Computed values

1. hexagonal zirconium (Zr) [P6₃/mmc], vacancy-assisted Hf migration, replacing zirconium, with a zirconium-site vacancy as its partner: r2SCAN meta-GGA magnetic moment of Hf (at the transition state) 0.25 μB, relaxation volume (at the transition state) -14.4 Å³, shortest Hf-Zr distance (at the transition state) 2.80 Å